Calculated properties

Formula	Space group	Theory	Unscreened plasma energy of free electrons [eV]	Least unscreened plasma energy over polarisations [eV]	Lowest plasmon [eV]	Plasmonic quality −ε1/ε2 at 633 nm	Sunlight absorbed by an opaque piece [%]	Daylight through a 10 nm film [%]
monoclinic ordered SrGa$_{0.5}$Al$_{0.5}$	P2$_{1}$/m, No. 11	r2SCAN	2.91	2.30	10.30	0.04	52	39